Simulation summary

A (010)-oriented surface of yttrium sesquiselenide (Fddd) (outermost layer Y2Se3, subsurface Y2Se3) was studied in r²SCAN+rVV10, where its outer atoms move out from slab middle (Y) equals -0.12 Å.